First-principles data

Mg6IrBi2 intermetallic (P31m, trigonal) / r²SCAN / DOS within ~0.4 eV of E_F 0.289 states/eV per atom
In3Se4 (indium selenide), neutral In vacancy (6-fold site) in a sheet, 28-atom supercell / HISS / DOS within ~0.4 eV of E_F 0.059 states/eV per atom
La2ZnCrO6 (lanthanum zinc chromium oxide) (R-3, rhombohedral), neutral Cr vacancy, 40-atom supercell / r²SCAN / net spin magnetization integrated over the cell 2 μ_B / largest single-site spin moment (m_max) 0.807 μ_B
GeTe, (100) thin film, about 12 Å thick, with cadmium in place of the outermost germanium / MS2 / WF 4.6 eV
Y6As2PTe3 (P-1, triclinic), neutral Y vacancy (next to 2 As, 1 P and 3 Te), 36-atom supercell / GGA-PBEsol / DOS within ~0.4 eV of E_F 0.307 states/eV per atom
LaScCu4 (Cmmm) / optB88-vdW / DOS within ~0.4 eV of E_F 0.708 states/eV per atom
Mn2Rh3Si (Cmmm), (010) surface, 12.6 Å film / HSE / DOS within ~0.2 eV of E_F 0.255 states/eV per atom / spin polarization near the Fermi level 18.15 % / largest single-site spin moment (m_max) 4.408 μ_B
SrMg5 (P4/mmm) / HSE (remark: doubtful) / DOS within ~0.4 eV of E_F 0.380 states/eV per atom
TiMo6 intermetallic (Fmmm, orthorhombic), (100) slab, 4.7 Å thick film / HSE / DOS within ~0.2 eV of E_F 0.559 states/eV per atom
V8N (P42/mnm), (100) surface, 4.3 Å film / r2SCAN+rVV10 / WF 4.7 eV
ordered Cd0.75Zn0.25Se0.75Te0.25 (Cm, monoclinic), (010) slab, 4.3 Å thick film / HSE / electron affinity (EA) 3.3 eV
TaVMo6 (P4/mmm) / BEEF-vdW / DOS within ~0.4 eV of E_F 0.548 states/eV per atom
Ba2TaRuO6 (barium tantalum ruthenium oxide) (Cmmm, orthorhombic) / r²SCAN / DOS within ~0.4 eV of E_F 0.154 states/eV per atom / spin polarization near the Fermi level -48.46 % / largest single-site spin moment (m_max) 0.652 μ_B
Y2Al intermetallic (Pnma, orthorhombic), (001) slab, 9.4 Å thick film / GGA-PBEsol / surface energy 1.4 J/m^2
K2LaReN4 (I-4) / PET-OMat-S (machine-learned potential) (remark: doubtful: it relaxed to a cell whose proportions differ from the given one's by over 8%) / formation energy per atom -0.7 eV/atom
1T-HfSe2 (P-3m1), Te substituting for Hf, 11.1% Te / HSE / calculated largest energy gap near the Fermi level 1.413 eV / calculated HOMO-LUMO energy gap ΔE_HL 1.413 eV [experiment: undoped HfSe2 (P-3m1): band gap 1.13 eV]